First-principles data

Task: estimate the r²SCAN result for Co<sub>2</sub>NiIn<sub>2</sub> in R3m.
Answer: net magnetic moment 0.7 μB per atom

Q: What does PBEsol+SOC give for Gd2Si2O7 in C2/m?
A: The net magnetic moment is 1.3 μB per atom.

Q: What does HSE06 give for ErPdSn in P-62m?
A: The net magnetic moment is 1.0 μB per atom.

Task: estimate the rev-vdW-DF2 result for YMnPb in P63/mmc.
Answer: net magnetic moment 1.1 μB per atom